DFT results

Calculations on LiH$_2$PO$_2$ [C2/m, No. 12] with r²SCAN and r²SCAN+rVV10 (remark: has imaginary modes) yield an electronic permittivity of 2.20, a refractive index of 1.48, a birefringence of 0.067, a reflectance below the gap of 0.038, an electronic polarisability of 4.99 Å³ per formula unit and a highest polar longitudinal frequency of 2403 cm-1. With HSE06, we obtain for MgCdTeSe [R3m, No. 160] an electronic permittivity of 5.57, a refractive index of 2.36, a birefringence of 0.026, a reflectance below the gap of 0.164 and an electronic polarisability of 17.5 Å³ per formula unit. With r²SCAN and HSE06, we obtain for tetragonal potassium manganese hydride (K₃MnH₅) [I4/mcm] an electronic permittivity of 2.84, an ionic permittivity of 5.61, a refractive index of 1.69, a birefringence of 0.011, a reflectance below the gap of 0.065 and an electronic polarisability of 15.0 Å³ per formula unit. With HSE06, we obtain for rorisite (CaClF) [P4/nmm, No. 129] an electronic permittivity of 2.82, a refractive index of 1.68, a birefringence of 0.030, a reflectance below the gap of 0.064 and an electronic polarisability of 4.63 Å³ per formula unit. In the lab, it shows a refractive index of 1.635 (rorisite, at 589 nm, along c). With r²SCAN and r²SCAN+rVV10, we obtain for αII-VO(PO$_4$) an electronic permittivity of 4.43, an ionic permittivity of 7.76, a refractive index of 2.11, a birefringence of 0.266, a reflectance below the gap of 0.127 and an electronic polarisability of 9.75 Å³ per formula unit. With HSE06, we obtain for Sr$_3$InAlO$_6$ [R-3c, No. 167] an electronic permittivity of 3.55, a refractive index of 1.88, a birefringence of 0.075, a reflectance below the gap of 0.094 and an electronic polarisability of 16.3 Å³ per formula unit. Calculations on Lu2Mo4O15 [P21/c] with HSE06 yield an electronic permittivity of 3.35, a refractive index of 1.83, a birefringence of 0.049, a reflectance below the gap of 0.086 and an electronic polarisability of 33.9 Å³ per formula unit. With HSE06, we obtain for Ba3TeO6 [P21/c] an electronic permittivity of 3.54, a refractive index of 1.88, a birefringence of 0.016, a reflectance below the gap of 0.094 and an electronic polarisability of 18.7 Å³ per formula unit.